Simulation summary

compound, space group, system, functional, remark, result
Ag3Br2Cl2, "P-1, No. 2", "point defect I_Br, 1 out of 10", r²SCAN, -, a 4.048 Å; b 6.579 Å; c lattice constant 6.769 Å; ⟨d⟩ from the doped site to its 4 NNs 2.883 Å; change in average atomic volume 1.087 %
MgRuPb2O6, C2/m, "Sb substituting for Pb, 1 in 6", r²SCAN, -, a 9.619 Å; b 5.609 Å; c lattice constant 5.668 Å; ⟨d⟩ from the doped site to its 5 NNs 2.153 Å; change in average atomic volume 1.375 %
Cd4Hg2Se5Te, P3m1, "Al substituting for Hg (site 2 of 2), 1 in 6", r²SCAN, -, a 4.404 Å; c lattice constant 21.41 Å; ⟨d⟩ from the doped site to its 4 NNs 2.433 Å; change in average atomic volume -0.543 %
N4Ta3Ti5, "P4mm, No. 99", "point defect C_N (site 4 of 4), 1 out of 16", r²SCAN, "doubtful: the cells may differ in a second way, such as a distortion that only some of them made, so their differences needn't come from the stated change", a 3.099 Å; c lattice constant 15.91 Å; ⟨d⟩ from the doped site to its 6 NNs 2.148 Å; change in average atomic volume 1.170 %
Ag3TiZn12, "P4/mmm, No. 123", "point defect Cd_Ag (site 1 of 2), 1 out of 6", r²SCAN, -, a 4.002 Å; c lattice constant 14.94 Å; ⟨d⟩ from the doped site to its 12 NNs 2.808 Å; change in average atomic volume 1.037 %
CGe5Si3Sn3, "Cm, No. 8", -, r²SCAN, -, a 13.21 Å; b 3.994 Å; c lattice constant 11.31 Å
MoRuTaV, "P4mm, No. 99", -, r²SCAN, -, a 3.109 Å; c lattice constant 6.226 Å
AlMo3PtTi3, "R3, No. 146", "point defect Cd_Al, 1 out of 4", r²SCAN, -, a 7.075 Å; c lattice constant 8.688 Å; ⟨d⟩ from the doped site to its 12 NNs 2.867 Å; change in average atomic volume 0.819 %
Cd2S2Se3Zn3, "Imm2, No. 44", -, r²SCAN, -, a 4.029 Å; b 4.047 Å; c lattice constant 29.01 Å
Pd3Al, P4/mbm, -, PBEsol, -, a 5.385 Å; c lattice constant 7.870 Å
hexagonal zirconium(II) oxide, -, "point defect Ga_Zr (6-fold site), 1 out of 18", r²SCAN, -, a 5.291 Å; c lattice constant 3.210 Å; ⟨d⟩ from the doped site to its 6 NNs 2.436 Å; change in average atomic volume 0.786 %
CsBeCuS2, Cmme, "Mg substituting for Be, 1 in 8", r²SCAN, -, a 5.652 Å; b 13.56 Å; c lattice constant 5.984 Å; ⟨d⟩ from the doped site to its 4 NNs 2.415 Å; change in average atomic volume 2.014 %